DFT results

Q: What does PET-OMat-S (machine-learned potential) give for TaMo6 [R-3m]?
A: The V/N is 16 Å³ per atom.

Task: estimate the vdW-DF2 result for hexagonal Na₃Sr₃AsSb₂ [P-62m] (at 4.5 GPa) (remark: without LO-TO splitting).
Answer: highest Γ-point phonon frequency 215 1/cm

Q: What does SevenNet-0 (machine-learned potential) give for tetragonal Ca₆MgCd₃Ga₂ [I4mm]?
A: The softest optical mode frequency at q = 0 (negative if unstable) is 36.36 1/cm.

Q: What does PET-MAD-S 1.6+D3(BJ) (machine-learned potential) give for tetragonal Mg₂BeZnSe₄ [I-42m]?
A: The modulus of rigidity (Hill average) is 25.40 GPa, the E_Hill is 66.51 GPa, the c11 is 76.92 GPa, the c12 is 47.83 GPa, the c13 is 47.06 GPa and the c33 is 85.95 GPa.